| crystal | symmetry | system | theory | result | expt. |
|---|---|---|---|---|---|
| HfSiO₄ | Cmmm, orthorhombic | - | WC | calculated minimum direct band gap 1.748 eV | - |
| BaCd₂P₂ | P3̄m1, trigonal | (0001) plane strained biaxially by -0.8% | GLLB-SC | hole effective mass (harmonic mean over directions) 0.222 mₑ | - |
| In₂TeP | Imma, orthorhombic | at 8 GPa | r2SCAN+D3(BJ) | cell parameter a 6.770 angstrom; b lattice parameter 6.932 angstrom; cell length c 7.760 angstrom; ρ_calc 7.081 g/cm^3; mean distance to the closest neighbouring atom 2.709 angstrom; shortest P–neighbor distance in the first coordination shell 2.652 angstrom | - |
| Ta2N | P-3m1 | -3.6% uniaxial strain along [0001] | SevenNet-l3i5 (machine-learned potential) | strain energy per atom 14.69 meV atom⁻¹; uniaxial stress (+ tensile, − compressive) -9.730 GPa | - |
| ilmenite-type LiTaO₃ | - | - | r2SCAN0 | calculated minimum direct band gap 7.227 eV | LiTaO3 (R3c): smallest direct gap = 4.9 eV (298 K) |
| SrPdZnGe₂ | I4̄m2, tetragonal | ε = +3% along [100], all other strain components zero | PBE | mean distance to the closest neighbouring atom 2.740 angstrom; shortest Zn–neighbor distance in the first coordination shell 2.576 angstrom; largest Zn–ligand distance in the first coordination shell 2.631 angstrom | - |
| α-cristobalite SiO₂ | - | at 7.5 GPa | PBEsol | ΔV/V0 -23.57 % | - |
| CsLiTa2O6 | Fm-3m | - | PBE | formation energy from the elements -2.43 eV per atom | - |